Simulation summary

compound  system  functional  remark  result
Ca-substituted wurtzite Zn0.67Mg0.33O (8.33% cation-site substitution)  stress-free, one quasi-random Zn28Mg16Ca4O48 cell, uniform polarization reversal through the layered hexagonal structure  HSE06 on r2SCAN+rVV10 geometries  not checked against measurements  switching barrier 58.4 meV per formula unit
wurtzite-phase Al0.75Sc0.25N in which arsenic occupies 4.17% of the anion positions  stress-free, one quasi-random Al36Sc12N46As2 cell, uniform polarization reversal through the layered hexagonal structure  DFT (LDA)  not checked against measurements  switching barrier 162.3 meV per formula unit; energy of the reversed state relative to the start, with the dopants left in place 37.2 meV per formula unit; spontaneous polarization (half the charge switched along c) 111.9 μC/cm²
Pca2₁ Hf0.75Zr0.25O2 with 3.12% Ba on cation sites, compensated by vacancies on 1.56% of O sites  stress-free, one quasi-random Hf23Zr8BaO63 cell, uniform polarization reversal with oxygen crossing the cation planes, through Pbcm  r2SCAN+rVV10  not checked against measurements  switching barrier 148.8 meV per formula unit; energy of the reversed state relative to the start, with the dopants left in place -1.2 meV per formula unit; spontaneous polarization (half the charge switched along c) 64.2 μC/cm²
wurtzite GaN co-doped with Li (12.5% of cation sites) and P (12.5% of cation sites)  stress-free, one quasi-random Ga36Li6P6N48 cell, lowest unconstrained path found for polarization reversal in 48 formula units  DFT-PBEsol  not checked against measurements  switching barrier 86.2 meV per formula unit